Computed values

With HSE06@PBE, we obtain for cubic Cl6 Cs1 K1 Sn1(110) surface (No. 216) (11.2 Å thin film) a theoretical Eg (direct) of 3.954 eV.

Calculations on the neutral Pd_{Au} defect in rhombohedral Au1 Pd1 (No. 166) (-0.5% equibiaxial strain in (0001) ∥ cubic {111}, supercell size: 32 atoms, μ at the Pd-rich limit) with PET-OMat-S (machine-learned potential) yield a formation energy of -0.15 eV.